Simulation summary

r2SCAN+SOC predicts that Ti2W4CN5 (#156) has a density of states within about 0.4 eV of the Fermi level of 0.406 states/eV per atom.
r2SCAN gives a nanosheet of TaPdNiTe3 (remark: doubtful) a density of states within about 0.4 eV of the Fermi level of 0.404 states/eV per atom.